formula & symmetry & case & observed & theory & WF [eV] \\
\hline
NiAl2 & Immm & (001) surface, 12.0 Å film & - & DFT-LDA & 4.1 \\
HfSn & - & (11$\bar{2}$0)-oriented slab, approximately 8 Å thick & - & DFT (PBE) & 3.7 \\
Sc2Co & I4/mcm & (101) surface, 6.3 Å film & - & DFT (PBE) & 3.4 \\
Mo2CSi & Pmn21 & (100) surface, 7.5 Å film & - & DFT (PBEsol) & 4.5 \\
(11$\bar{2}$0)-oriented InBP$_2$ surface & P3m1, no. 156 & 5.5-Å-thick slab & - & PBE+D3(BJ) & 4.9 \\
hcp Re & P63/mmc & (11-20) surface, 5.5 Å film & work function = 5.08 eV (single crystal, (11-20) face, clean surface, field emission) & r2SCAN+SOC & 4.7 \\
ε-HfH2 & I4/mmm & (100) surface, 6.9 Å film & - & DFT (PBEsol) & 3.3 \\
Pb2SSe & R-3m & (11-20) surface, 6.5 Å film & - & DFT (PBE) & 4.4 \\
(111)-oriented W surface & - & 15.6-Å-thick slab & work function = 4.6 eV ((111) face, clean substrate before CO adsorption) & DFT (PBE) & 4.2 \\
In2GaTe3 & Immm & (100) surface, 6.5 Å film & - & DFT (r2SCAN) & 4.7 \\
zinc-blende GaBi & F-43m & (110) surface, 11.4 Å film & - & WC & 3.9 \\
(11$\bar{2}$0)-oriented CoNiAl surface & P3m1, no. 156 & 3.9-Å-thick slab & - & DFT (PBEsol) & 4.3 \\
(10$\bar{1}$0)-oriented PdAuSn$_2$ surface & P$\bar{3}$m1, no. 164 & 11.0-Å-thick slab & - & DFT (r2SCAN) & 4.4 \\
LiIrGa$_2$ & - & (110)-oriented slab, ~8 Å thick, outermost Li replaced by Mg & - & DFT (PBEsol) & 3.9 \\
(001)-oriented FeCo$_5$ surface & P2/m, no. 10 & 6.0-Å-thick slab & - & DFT (PBEsol) & 5.2 \\
(010)-oriented ZrTiC$_2$ surface & Pmmn, no. 59 & 7.2-Å-thick slab & - & DFT-LDA & 4.2 \\
(010)-oriented TiTaGe$_2$ surface & Amm2, no. 38 & 6.0-Å-thick slab & - & DFT (r2SCAN) & 3.8 \\
TaTiAl8 & P2/m & (110) surface, 7.6 Å film & - & DFT (PBE) & 4.2 \\
(0001)-oriented Nb$_2$WMo$_2$ surface & R$\bar{3}$m, no. 166 & 9.2-Å-thick slab & - & DFT-LDA & 3.8 \\
TaSn$_3$Se$_8$ & C2/m, no. 12 & ultrathin sheet, 1 layer thick & - & r2SCAN+D3(BJ) & 5.6 \\
(010)-oriented Ga$_2$Al$_3$ surface & C2/m, no. 12 & 5.9-Å-thick slab & - & DFT (r2SCAN) & 4.4 \\
CoSn2 & - & (101) film, about 8 Å thick, with Bi for the outermost Sn & - & DFT-LDA & 4.4 \\
(001)-oriented NiSi surface & Pmmn, no. 59 & 9.4-Å-thick slab & NiSi (Pnma): work function = 4.84 eV (approximate value) & DFT (PBE) & 4.7 \\
WMoGe2Si2 & Amm2 & (010) surface, 9.3 Å film & - & PBE+rVV10L & 4.4 \\